With DD-RSH-CAM, we obtain for carbon dioxide (CO2) (No. 136) a computed Eg (direct) of 12.54 eV. Calculations on TmMn2Ge2 (thulium manganese germanide) (No. 139) with LDA+U yield a magnetic moment per atom of 1.0 Bohr magnetons per atom. Calculations on Al2PAs (P-4m2) with CHGNet 0.3.0 (machine-learned potential) yield a V/N of 22 Å3/atom. With HSE06+D3, we obtain for C6H2Cl2O4 (No. 14) ((001) in-plane biaxial strain of +2%, no out-of-plane cell relaxation) a computed band-gap energy of 2.1 eV. With DFT-PBEsol, we obtain for TlLi2BiCl6 (thallium lithium bismuth chloride) (No. 148) (under 0.5 GPa pressure) a computed band-gap energy of 3.1 eV. Calculations on Sn2MnTe4 (tin manganese telluride) (No. 166) (at the lattice parameters of Ge2MnTe4) with rev-vdW-DF2 yield an electronic density of states near the Fermi level (within about 0.2 eV) of 0.478 states/eV per atom, a spin polarization around the Fermi energy of 18.93 % and a max. atomic spin moment ms of 3.374 μ_B. Calculations on Sc4SbTe3S (No. 8) with DFT-r2SCAN yield a length of lattice vector a of 13.50 Å, a cell length b of 4.004 Å, a lattice parameter c of 9.940 Å, a density of 5.058 g/cc, an average nearest-neighbor distance of 2.786 Å and a conventional unit cell angle β of 118.9 degrees. Calculations on InFe7CN (No. 131) with HISS (remark: doubtful: it includes the strain energy of another functional's geometry) yield a configurational energy (F-43m ordering taken as zero) of -27.33 meV per atom. With PBEsol+SOC, we obtain for intermetallic ZrIr8 (No. 139) an electronic density of states near the Fermi level (within about 0.2 eV) of 1.090 states/eV per atom. Calculations on LaIr2GaSi (lanthanum iridium gallium silicide) (No. 107) with DFT-r2SCAN yield a computed band-gap energy of 0.0 eV. Calculations on ScHfNO2 (I212121) (+2% biaxial strain in the (001) plane) with DFT-PBEsol yield a V/N of 12 Å3/atom. Calculations on Ir2Sn2SeS (Pc) (-2.4% biaxial strain in the (010) plane) with DFT-HSE06 yield an electron band mass of 2.52 m₀. Calculations on intermetallic CoCu (No. 221) (under 10 GPa pressure) with DFT-PBEsol yield an electronic density of states near the Fermi level (within about 0.2 eV) of 0.792 states/eV per atom, an average band velocity magnitude at EF of 3.454 10⁵ m/s, a spin polarization around the Fermi energy of -71.28 %, a max. atomic spin moment ms of 1.368 μ_B and an enthalpy relative to the P-3m1 phase of 222.7 meV per atom. Calculations on SrY2S3 (P-3m1) (P-3m1 order with 17% unlike pairs) with DFT-PBEsol yield a V/N of 22 Å3/atom. Calculations on vanadium(II) selenide (VSe) (No. 194) ((0001) in-plane biaxial strain of +2%, no out-of-plane cell relaxation) with PET-OMat-S (machine-learned potential) (remark: not the ground state) yield a total energy per atom referenced to zero strain of 7.281 meV per atom and a mean biaxial stress (tension positive) of 3.014 GPa. With DFT-r2SCAN, we obtain for intermetallic WTi (No. 35) an electronic density of states near the Fermi level (within about 0.2 eV) of 1.270 states/eV per atom. Calculations on CaAgSb (calcium silver antimonide) (No. 62) (+1.5% isotropic strain within the (001) plane) with DFT-PBEsol yield a total energy per atom referenced to zero strain of 2.657 meV per atom and a mean biaxial stress (tension positive) of 1.247 GPa. Calculations on intermetallic Ta3Mo5 (No. 155) with TM yield a V/N of 17 Å3/atom. Calculations on Zr6CuP2 (P-62m) with DFT (LDA) yield an electronic density of states near the Fermi level (within about 0.2 eV) of 0.935 states/eV per atom. With DFT-PBEsol, we obtain for GaSrSiH (No. 156) (-1.2% isotropic strain within the (10-10) plane) (remark: doubtful: the gap is so narrow that the bands may be inverted) an electron band mass of 0.30 m₀. With DFT-r2SCAN, we obtain for ZnPb4Se5 (zinc lead selenide) (No. 166) an electron band mass of 0.21 m₀. Calculations on MnNiV2O7 (C2) with PBE0 (remark: not the ground state) yield a max. atomic spin moment ms of 4.508 μ_B. With EAM (force field), we obtain for intermetallic Au3Mg4 (No. 139) (remark: doubtful: it relaxed to a cell whose proportions differ from the given one's by over 8%) a V/N of 20 Å3/atom. Calculations on Ru5CoPd3Pt (Pmm2) (on the lattice of Fe5CoPd3Pt) with DFT-PBEsol yield a computed band-gap energy of 0.0 eV. Calculations on HfZr2NbSe8 (hafnium zirconium niobium selenide) (No. 139) with DFT-PBEsol yield a V/N of 22 Å3/atom. With DFT-r2SCAN, we obtain for MnP-type palladium monogermanide (No. 62) (under 2.5 GPa pressure) an electronic density of states near the Fermi level (within about 0.2 eV) of 0.231 states/eV per atom. Calculations on intermetallic Ti2Ru3Ni2Al3 (No. 99) with DFT-PBEsol yield an E_f of -0.7 eV/atom. Calculations on In2Sc3GaN6 (indium scandium gallium nitride) (No. 6) with DFT-PBEsol yield a transverse sound velocity vt of the polycrystalline aggregate of 4.237 km s⁻¹ and a θD^el of 622.6 K. With DFT-PBEsol, we obtain for intermetallic Fe3Pt2Ni (No. 12) an E_f of -0.1 eV/atom. With DFT-PBEsol, we obtain for CsScMnI6 (cesium scandium manganese iodide) (No. 149) (remark: doubtful) an electron band mass of 3.07 m₀. Calculations on Ca2MgRhO6 (calcium magnesium rhodium oxide) (No. 148) ((0001) in-plane biaxial strain of -3.6%, no out-of-plane cell relaxation) with DFT-r2SCAN (remark: not the ground state) yield a magnetic moment per atom of 0.3 Bohr magnetons per atom. With DFT-PBEsol, we obtain for intermetallic CuAuBiSn2 (No. 156) an E_f of 0.0 eV/atom.